Simulation summary

With r²SCAN+rVV10, we obtain for a top Hf atom (originally bonded to 4 O and 3 Cl) carrying 1 C2H5 (the surface has 1 Cl fewer) on chlorinated monoclinic HfO2(-111), with 9.2 Cl per nm² (1.31 nm² cell) (remark: includes the strain of a crowded layer) a QTAIM charge of the Hf atom of 2.42 e, a total Bader charge of the ligands of -0.44 e, a Δz(Hf), outward positive of 2.56 Å, a minimum bond length of the Hf atom to the surface of 2.08 Å and a number of bonds anchoring the hafnium atom to the surface that remain of 4.